## Ca4SnP (space group P4/mmm), neutral V_{Sn}, 24-atom cell, from the pure elements
DFT (r2SCAN) results
formation energy: 3.59 eV

## titanium dioxide(B) (space group C2/m), As_{O} (site 2 of 4), 1 in 24
DFT (r2SCAN) results
remark: doubtful: this method may have relaxed the cell to another structure than the given one
largest spin moment on one atom: 0.295 μB

## KAgC2 (space group P4/mmm)
DFT (r2SCAN) results
lattice constant a: 4.252 Å
lattice constant c: 5.297 Å

## Hg3Zn5S7Se (space group P3m1)
CAM-B3LYP results
calculated widest gap near the Fermi level: 3.911 eV
calculated gap between filled and empty levels: 3.911 eV

## Ni6InSn (space group P-6m2), neutral C_{i}, 24-atom cell
vdW-DF2 results
density of states within about 0.4 eV of the Fermi level: 0.699 states/eV per atom

## WRhNi6(100) slab (space group I4/mmm), 7.3 Å film
DFT (r2SCAN) results
remark: doubtful
work function: 4.79 eV

## Cu3AgHg2Si2S8 (space group P1)
r2SCANh results
remark: doubtful: it includes the strain energy of another functional's geometry
energy of mixing from Cu2HgSiS4 and Ag2HgSiS4 in the Pmn21 structure: 6.354 meV/atom

## ScCo2ZnGe2 (space group P-3m1), Ni substituting for Co, 1 in 12
hybrid DFT (HSE06) results
density of states within about 0.4 eV of the Fermi level: 0.422 states/eV per atom

## SnHg3S4 (space group I-42m)
optB88-vdW results
hole mass (harmonic mean over directions): 0.926 m_e

## Ta2Ti3WRu6 (space group Immm)
r2SCAN+rVV10+SOC results
density of states within about 0.4 eV of the Fermi level: 0.637 states/eV per atom

## GdCuGa3 (space group I4mm)
DFT-PBEsol results
density of states within about 0.2 eV of the Fermi level: 0.291 states/eV per atom
spin polarisation near the Fermi level: -17.59 %
largest spin moment on one atom: 6.996 μB

## CdZn4Se4Te (space group I-4m2), (100) surface, 6.2 Å film
DFT (r2SCAN) results
mean distance to the nearest neighbour: 2.460 Å
distance between the film's outermost nuclei: 4.665 Å
shortest distance between two atoms: 2.409 Å